ordered Mg0.8Zn0.2O [I4/mmm] was studied in HSE, where its net magnetic moment μ equals 0.0 μB/atom. KAg5Se [P4/nmm] was studied in r2SCAN+rVV10, where its net magnetic moment μ equals 0.0 μB/atom. BaCu3Te3 [P63/m] was studied in r²SCAN, where its net magnetic moment μ equals 0.0 μB/atom. Within r2SCAN+rVV10, rhombohedral BaTiO3 is found to have a net magnetic moment μ of 0.0 μB/atom. tetragonal perovskite RbCaF3 was studied in HSE, where its net magnetic moment μ equals 0.0 μB/atom. Within r2SCAN+rVV10, CsHfOF3 [Pmmm] is found to have a net magnetic moment μ of 0.0 μB/atom. Mg4BeSi10O25 [Ccc2] was studied in r²SCAN, where its net magnetic moment μ equals 0.0 μB/atom. Na2SnOTe [Immm] was studied in r²SCAN, where its net magnetic moment μ equals 0.0 μB/atom. Within HSE06+D3, Mg2PoI2 [R-3m] is found to have a net magnetic moment μ of 0.0 μB/atom. Within r2SCAN+rVV10, NaCl-type SnSe is found to have a net magnetic moment μ of 0.0 μB/atom. Within r²SCAN, Mg2PdGa [F-43m] is found to have a net magnetic moment μ of 0.0 μB/atom. Within r²SCAN, L10 TiRh (remark: the magnetic order is undecided) is found to have a net magnetic moment μ of 0.0 μB/atom. K2PdH3 [Immm] was studied in r²SCAN, where its net magnetic moment μ equals 0.0 μB/atom. Within r2SCAN+rVV10, ZnIn2Te4 [I-42m] is found to have a net magnetic moment μ of 0.0 μB/atom. Lu7Te [Cmcm] was studied in r2SCAN+rVV10, where its net magnetic moment μ equals 0.0 μB/atom. LaMgNiAgIn2 [Cmcm] was studied in r²SCAN, where its net magnetic moment μ equals 0.0 μB/atom. Within HSE, Ba(N3)Cl [P21/m] is found to have a net magnetic moment μ of 0.0 μB/atom. NaGaAl [P4/nmm] was studied in r²SCAN, where its net magnetic moment μ equals 0.0 μB/atom. BaPtH3 [I4/mcm] was studied in GGA-PBEsol, where its net magnetic moment μ equals 0.0 μB/atom. Hg3(AsO4)2 [P21/c] was studied in r2SCAN+rVV10, where its net magnetic moment μ equals 0.0 μB/atom. Within r²SCAN, SrAgSi [P63/mmc] is found to have a net magnetic moment μ of 0.0 μB/atom. NiAs-type ZrTe was studied in r2SCAN+rVV10, where its net magnetic moment μ equals 0.0 μB/atom. NbPd2 [Immm] was studied in r²SCAN, where its net magnetic moment μ equals 0.0 μB/atom. La4Ac2TlIn [P4/mmm] was studied in r2SCAN+rVV10 (remark: the magnetic order is undecided), where its net magnetic moment μ equals 0.2 μB/atom.